HSE predicts that SnGe2Se6 in #122 has a calculated minimum direct band gap of 2.53 eV and a calculated SOC-corrected band gap of 2.45 eV.